Calculations on NPdZr2 (P63/mmc, no. 194) with HSE06 yield a density of states within about 0.2 eV of the Fermi level of 0.636 states/eV per atom.
With LDA+SOC, we obtain for ZrPtGe (P-6m2) a density of states within about 0.2 eV of the Fermi level of 0.418 states/eV per atom and a mean Fermi velocity of 4.965 10⁵ m/s.
With optB86b-vdW+U, we obtain for OTi6 (P-31m, no. 162) a density of states within about 0.2 eV of the Fermi level of 0.732 states/eV per atom.
With AM05, we obtain for VPd2 (Immm) a density of states within about 0.2 eV of the Fermi level of 0.820 states/eV per atom and a mean Fermi velocity of 4.040 10⁵ m/s.
Calculations on Si3Sn (Cmcm, no. 63) (-0.75% isotropic strain within the (100) plane) with TASK yield a density of states within about 0.2 eV of the Fermi level of 0.136 states/eV per atom.
With PBEsol, we obtain for Al7Ba2Ga (P-4m2, no. 115) (remark: doubtful) a density of states within about 0.2 eV of the Fermi level of 0.237 states/eV per atom.
Calculations on Ag2Cu3Ni (P-3m1, no. 164) (-1% uniaxial strain parallel to [0001]) with optB88-vdW yield a density of states within about 0.2 eV of the Fermi level of 0.478 states/eV per atom, an energy relative to the unstrained cell of 0.611 meV/atom and a uniaxial stress, positive in tension of -1.765 GPa.
Calculations on Ti4VC4 (I4/m) with r2SCAN yield a density of states within about 0.2 eV of the Fermi level of 0.554 states/eV per atom.
Calculations on Au2Hf (I4/mmm, no. 139) with r2SCAN+rVV10 yield a density of states within about 0.2 eV of the Fermi level of 0.478 states/eV per atom and a mean Fermi velocity of 3.258 10⁵ m/s.
Calculations on GaHf3Zn2 (P-3m1, no. 164) with AM05 yield a density of states within about 0.2 eV of the Fermi level of 0.655 states/eV per atom.
Calculations on CuLaSc2 (P4mm, no. 99) (with the lattice vectors of LaY2Cu) with HSE06 yield a density of states within about 0.2 eV of the Fermi level of 1.355 states/eV per atom and a mean Fermi velocity of 1.848 10⁵ m/s.
With PBEsol, we obtain for LaMnPb (P4/nmm, no. 129) (remark: not the ground state) a density of states within about 0.2 eV of the Fermi level of 0.934 states/eV per atom, a spin polarisation near the Fermi level of -38.32 %, a shear modulus (Hill average) of 19.52 GPa, a Young's modulus (Hill average) of 52.89 GPa, an elastic constant C11 of 107.1 GPa and an elastic constant C12 of 36.14 GPa.
With optB88-vdW, we obtain for ZrNbWPd (Immm) (+1% uniaxial strain along [010]) a density of states within about 0.2 eV of the Fermi level of 0.804 states/eV per atom.
With PBEsol, we obtain for HfSnTiZr (P4mm, no. 99) (with the lattice vectors of HfTiNbSn) a density of states within about 0.2 eV of the Fermi level of 1.208 states/eV per atom, a mean Fermi velocity of 2.592 10⁵ m/s, a Drude plasma energy (mean over directions) of 3.940 eV, a Drude plasma energy (in the basal plane) of 4.495 eV, a Drude plasma energy (along c) of 2.483 eV and a resistivity times mean free path, ρλ (mean over directions) of 10.73 10⁻¹⁶ Ω m².
Calculations on HfPt4Si2Y (P-6m2, no. 187) (with the lattice vectors of YHfPt4Ga2) with HSE06 yield a density of states within about 0.2 eV of the Fermi level of 0.135 states/eV per atom.
With MS-PBEl, we obtain for Ti2VAl2 (Amm2) a density of states within about 0.2 eV of the Fermi level of 0.825 states/eV per atom.